Crystal & Space group & System & Theory & Density ρ [g cm⁻³] & Cohesive energy [eV/atom] & Total density of states (TDOS) at E$_{F}$ [per eV per atom] \\
\hline
Ba1 Ga1 Zn1 & P6$_{3}$/mmc & no spin & r2SCAN & 5.26 & 2.49 & 0.813 \\